Calculated properties

Compound	Space group	Method	Result
Cs3Ag3Sb2	R-3m	r²SCAN + SOC	spin-orbit-induced spin splitting in the valence band 0.00 meV; VB spin-splitting coefficient α 0.00 eV Å; magnitude of the conduction-band spin splitting 0.00 meV; spin-splitting strength α in the conduction band 0.00 eV Å
C₁₄H₁₄CdN₄S₂	P2₁/c	r²SCAN + SOC	spin-orbit-induced spin splitting in the valence band 0.00 meV; VB spin-splitting coefficient α 0.00 eV Å; magnitude of the conduction-band spin splitting 0.00 meV; spin-splitting strength α in the conduction band 0.00 eV Å
NaLi4AuO4	C2/m	r²SCAN + SOC	spin-orbit-induced spin splitting in the valence band 0.00 meV; VB spin-splitting coefficient α 0.00 eV Å; magnitude of the conduction-band spin splitting 0.00 meV; spin-splitting strength α in the conduction band 0.00 eV Å
RbMgBi	P4/nmm	r²SCAN + SOC	spin-orbit-induced spin splitting in the valence band 0.00 meV; VB spin-splitting coefficient α 0.00 eV Å; magnitude of the conduction-band spin splitting 0.00 meV; spin-splitting strength α in the conduction band 0.00 eV Å
Sr₂ZnO₃	C2/c	r²SCAN + SOC	spin-orbit-induced spin splitting in the valence band 0.00 meV; VB spin-splitting coefficient α 0.00 eV Å; magnitude of the conduction-band spin splitting 0.00 meV; spin-splitting strength α in the conduction band 0.00 eV Å
C10H5BrCl2N2	P21	r²SCAN + SOC	spin-orbit-induced spin splitting in the valence band 5 meV; VB spin-splitting coefficient α 0.05 eV Å; magnitude of the conduction-band spin splitting 0.00 meV
TlPHS₃	C2/m	r²SCAN + SOC	spin-orbit-induced spin splitting in the valence band 0.00 meV; VB spin-splitting coefficient α 0.00 eV Å; magnitude of the conduction-band spin splitting 0.00 meV; spin-splitting strength α in the conduction band 0.00 eV Å
Ca₃GaN₃	Cmce	r²SCAN + SOC	spin-orbit-induced spin splitting in the valence band 0.00 meV; VB spin-splitting coefficient α 0.00 eV Å; magnitude of the conduction-band spin splitting 0.00 meV; spin-splitting strength α in the conduction band 0.00 eV Å
C8H14N2O9Sr	C2/c	r²SCAN + SOC	spin-orbit-induced spin splitting in the valence band 0.00 meV; VB spin-splitting coefficient α 0.00 eV Å; magnitude of the conduction-band spin splitting 0.00 meV; spin-splitting strength α in the conduction band 0.00 eV Å
La₆Ti₂O₅S₈	P2₁/m	r²SCAN + SOC	spin-orbit-induced spin splitting in the valence band 0.00 meV; VB spin-splitting coefficient α 0.00 eV Å; magnitude of the conduction-band spin splitting 0.00 meV; spin-splitting strength α in the conduction band 0.00 eV Å
KMgAlSb₂	C2/m	r²SCAN + SOC	spin-orbit-induced spin splitting in the valence band 0.00 meV; VB spin-splitting coefficient α 0.00 eV Å; magnitude of the conduction-band spin splitting 0.00 meV; spin-splitting strength α in the conduction band 0.00 eV Å
C₂H₆Br₂S	P2₁/c	r²SCAN + SOC	spin-orbit-induced spin splitting in the valence band 0.00 meV; VB spin-splitting coefficient α 0.00 eV Å; magnitude of the conduction-band spin splitting 0.00 meV; spin-splitting strength α in the conduction band 0.00 eV Å
SrV₂O₆	Pnma	r²SCAN + SOC	spin-orbit-induced spin splitting in the valence band 0.00 meV; VB spin-splitting coefficient α 0.00 eV Å; magnitude of the conduction-band spin splitting 0.00 meV; spin-splitting strength α in the conduction band 0.00 eV Å
Ac3Mg2TaO9	P-3m1	r²SCAN + SOC	spin-orbit-induced spin splitting in the valence band 0.00 meV; VB spin-splitting coefficient α 0.00 eV Å; magnitude of the conduction-band spin splitting 0.00 meV; spin-splitting strength α in the conduction band 0.00 eV Å
C10H7F2N3O	P-1	r²SCAN + SOC	spin-orbit-induced spin splitting in the valence band 0.00 meV; VB spin-splitting coefficient α 0.00 eV Å; magnitude of the conduction-band spin splitting 0.00 meV; spin-splitting strength α in the conduction band 0.00 eV Å
K₂Ag₂SiS₄	Fddd	r²SCAN + SOC	spin-orbit-induced spin splitting in the valence band 0.00 meV; VB spin-splitting coefficient α 0.00 eV Å; magnitude of the conduction-band spin splitting 0.00 meV; spin-splitting strength α in the conduction band 0.00 eV Å
LuAc₂SbO₇	Imma	r²SCAN + SOC	spin-orbit-induced spin splitting in the valence band 0.00 meV; VB spin-splitting coefficient α 0.00 eV Å; magnitude of the conduction-band spin splitting 0.00 meV; spin-splitting strength α in the conduction band 0.00 eV Å
GaAlSe₃	Cmc2₁	r²SCAN + SOC	spin-orbit-induced spin splitting in the valence band 0.00 meV; magnitude of the conduction-band spin splitting 0.00 meV
TaTe₂Cl₂	C2/m	r²SCAN + SOC	spin-orbit-induced spin splitting in the valence band 0.00 meV; VB spin-splitting coefficient α 0.00 eV Å; magnitude of the conduction-band spin splitting 0.00 meV; spin-splitting strength α in the conduction band 0.00 eV Å
ZrGe₂F₈	C2/m	r²SCAN + SOC	spin-orbit-induced spin splitting in the valence band 0.00 meV; VB spin-splitting coefficient α 0.00 eV Å; magnitude of the conduction-band spin splitting 0.00 meV; spin-splitting strength α in the conduction band 0.00 eV Å
ScOI	C2/m	r²SCAN + SOC	spin-orbit-induced spin splitting in the valence band 0.00 meV; VB spin-splitting coefficient α 0.00 eV Å; magnitude of the conduction-band spin splitting 0.00 meV; spin-splitting strength α in the conduction band 0.00 eV Å
Ba₃P₄O₁₃	P1̄	r²SCAN + SOC	spin-orbit-induced spin splitting in the valence band 0.00 meV; VB spin-splitting coefficient α 0.00 eV Å; magnitude of the conduction-band spin splitting 0.00 meV; spin-splitting strength α in the conduction band 0.00 eV Å
Sr₆ZnNb₂O₁₂	C2/m	r²SCAN + SOC	spin-orbit-induced spin splitting in the valence band 0.00 meV; VB spin-splitting coefficient α 0.00 eV Å; magnitude of the conduction-band spin splitting 0.00 meV; spin-splitting strength α in the conduction band 0.00 eV Å
Sr₂GaAlS₅	Cmc2₁	r²SCAN + SOC	spin-orbit-induced spin splitting in the valence band 0.00 meV; magnitude of the conduction-band spin splitting 0.00 meV